Computed values

| Compound | Symmetry | Case | Theory | Remark | Result |
|---|---|---|---|---|---|
| monoclinic tellurium disulfide (TeS2) | No. 5 | isolated sheet, 4 layers | r2SCAN+D3(BJ) | - | reciprocal of the direction-averaged inverse hole effective mass 0.516 mₑ |
| triclinic Nb2Ta2As7P | No. 1 | - | PBEsol | - | G_H 103.4 GPa; VRH-averaged elastic modulus E 251.0 GPa; ω_max(Γ) of the simulation cell 348.6 cm^-1; enthalpy of mixing ΔH_mix from the Cm end members TaNbAs4 and TaNbP4 6.947 meV/atom; VRH Poisson's ratio 0.214; polycrystalline P-wave velocity 5.688 km/s |
| monoclinic Cd3SSe2 | No. 9 | - | HSE06 | - | a-axis length 7.417 Å; b 12.85 Å; c 7.413 Å; crystallographic density D_x 5.255 g/cc; mean NN distance 2.588 Å; lattice angle β of the conventional cell 109.4 deg |
| tetragonal SnHgCu2S4 | No. 121 | Sn-site Al, 1 in 4 | optB88-vdW | - | calculated energy separation between the highest filled and lowest empty states 0.000 eV |
| L10 NiPt | P4/mmm | - | PBEsol+DMFT | - | largest lasting magnetic moment of any d shell in the paramagnetic regime 0.322 μ_B; maximum instantaneous local moment of a d shell 1.065 μ_B |
| tetragonal Cd5MgTe6 | No. 115 | Te-site P (site 1 of 3), 1 in 12 | HSE06 | - | ΔE_sub 2.20 eV |
| Nb5Mo | Cmmm | (010) surface, 20.5 Å film | LDA (VWN) | doubtful: it includes the strain energy of another functional's geometry | specific surface energy 2.48 J m-2 |
| CrB-type YSi | Cmcm | (001) surface, 17.1 Å film | v2-sregTM | - | density of electronic states g(E) within roughly 0.2 eV on either side of the Fermi level 0.564 states/eV per atom |
| tetragonal AlMnSi | No. 129 | Al-site In, 1 in 8 | PBEsol+DMFT | - | largest lasting magnetic moment of any d shell in the paramagnetic regime 1.901 μ_B; maximum instantaneous local moment of a d shell 2.537 μ_B |
| two-layer pseudowollastonite (CaSiO3) | C2/c | Ta substituting for Ca (site 2 of 2), 1 in 6 | HSE06 | - | calculated maximum bandgap in the neighbourhood of the Fermi energy 4.832 eV; calculated energy separation between the highest filled and lowest empty states 1.272 eV; net magnetic moment of the simulation cell (spin only) 3 μ_B |
| CoPt2Cu | - | (110) film, about 8 Å thick, with Al for the outermost Co | PBEsol | - | density of electronic states g(E) within roughly 0.2 eV on either side of the Fermi level 0.809 states/eV per atom; spin polarization near the Fermi level -39.29 %; largest atomic spin magnetic moment 1.965 μ_B |
| tetragonal RhFeSrAs2 | No. 119 | (1 0 0)-oriented surface, 7.9 Å film | r2SCAN+rVV10 | - | total magnetic moment per atom 0.41 Bohr magnetons per atom |